Computed values

Within HSE06, CHf2Zn (10-10) in P6_3/mmc, No. 194 (8.4 Å film) is found to have a computed bandgap of 0.00 eV.